Calculated properties

* TlAgNa₂F₆ in R3: vdW-DF3-opt1 (remark: doubtful) hole effective mass (harmonic mean over directions) 6.233 m_e
* In₄SiO₈ in C2/m: WC (remark: doubtful) hole effective mass (harmonic mean over directions) 3.422 m_e
* GeF₄ in C2/c: DFT (LDA) (remark: doubtful) hole effective mass (harmonic mean over directions) 6.006 m_e
* Y₄S₃O₄ in Amm2, at 1.5 GPa: vdW-DF-cx hole effective mass (harmonic mean over directions) 0.890 m_e
* Kr in P6₃/mmc, at 0.5 GPa: TASK hole effective mass (harmonic mean over directions) 2.796 m_e
* AuCs₅O₂Te in P4/mmm: DFT (r2SCAN) (remark: doubtful) hole effective mass (harmonic mean over directions) 1.890 m_e
* C₂₆H₁₀F₄S₄ in P2₁/c, at 1.5 GPa: r2SCAN+D3(BJ) (remark: doubtful: the k-points may have missed a band edge, or a crossing of bands) hole effective mass (harmonic mean over directions) 4.234 m_e
* Al₅B₂P₂As₅ in R3m, +1% biaxial strain in the (0001) plane: DFT (r2SCAN) hole effective mass (harmonic mean over directions) 0.304 m_e, E(ε) − E(0) 2.224 meV/atom, mean in-plane stress (negative in compression) 1.799 GPa
* C₆H₈Al₂O₄ in P-1: rMS-RPBEl (remark: doubtful) hole effective mass (harmonic mean over directions) 1.281 m_e
* Mg₇S₅Se₂ in R-3m, -2.4% biaxial strain in the (0001) plane: DFT (PBEsol) hole effective mass (harmonic mean over directions) 0.479 m_e, E(ε) − E(0) 11.08 meV/atom, mean in-plane stress (negative in compression) -4.200 GPa
* Ta₂YLaO₈ in C2, +2% biaxial strain in the (001) plane: DFT (PBEsol) hole effective mass (harmonic mean over directions) 1.933 m_e, E(ε) − E(0) 6.294 meV/atom, mean in-plane stress (negative in compression) 3.997 GPa
* TiAl₂BaO₆ in P4/mmm, on the lattice of BaAl2HfO6: DFT (PBEsol) hole effective mass (harmonic mean over directions) 1.735 m_e
* Se in C222₁, -2% uniaxial strain along [010]: rev-vdW-DF2 hole effective mass (harmonic mean over directions) 0.754 m_e, E(ε) − E(0) 0.211 meV/atom, axial stress under uniaxial loading (tensile positive) -0.112 GPa; vs experiment: unstrained Se (trigonal, P3121): hole mass = 1.4 m_e (density-of-states)
* Bi₂CaO₆ in P-31m, +1% biaxial strain in the (10-10) plane, other dimensions held: DFT (PBEsol) (remark: doubtful) hole effective mass (harmonic mean over directions) 3.596 m_e
* Ag₂MgBaAs₂O₈ in P-3, on the lattice of BaMgAg2V2O8: LAK (remark: doubtful) hole effective mass (harmonic mean over directions) 2.063 m_e
* CdPb₃Te₄ in Amm2: DFT (LDA) (remark: doubtful) hole effective mass (harmonic mean over directions) 0.166 m_e
* HgPbS₂ in P3m1: DFT (r2SCAN) hole effective mass (harmonic mean over directions) 0.722 m_e
* triclinic Mo₂Ag₂O₇: hybrid DFT (HSE06) (remark: doubtful) hole effective mass (harmonic mean over directions) 2.522 m_e
* ordered Ta₁.₅Nb₀.₅O₅ in Cm, -1.6% biaxial strain in the (001) plane: vdW-DF-cx (remark: doubtful) hole effective mass (harmonic mean over directions) 2.128 m_e
* ordered RbTa₀.₅Nb₀.₅O₃ in Imm2, +2.25% shear strain between [010] and [100]: hybrid DFT (HSE06) (remark: doubtful) hole effective mass (harmonic mean over directions) 1.601 m_e
* ZnCd₂SnSe₄ in P1: SCAN hole effective mass (harmonic mean over directions) 0.712 m_e
* C₈H₆N₂O₂S₄ in P-1, at 0.5 GPa: rVV10 (remark: doubtful: the cell isn't fully relaxed) hole effective mass (harmonic mean over directions) 0.670 m_e
* TaAgO₃ in C2/m, at 1.5 GPa: DFT (PBEsol) (remark: doubtful) hole effective mass (harmonic mean over directions) 1.277 m_e
* NaAs₃O₄Br₂ in Amm2: mTASK hole effective mass (harmonic mean over directions) 0.992 m_e